Within HSE06, Th$_3$Co$_3$Sb$_4$ (#220) is found to have a calculated electronic band gap of 0.00 eV.
Within r²SCAN+U, CaMnGeO$_4$ (#62) is found to have a calculated electronic band gap of 2.38 eV.
(NO$_2$)$_8$(PBrF$_5$)(PF$_6$)$_7$ (#38) was studied in HSE06+D3, where its calculated electronic band gap equals 2.83 eV.
InAlCl4 (C2/c) was studied in r2SCAN, where its calculated electronic band gap equals 4.27 eV.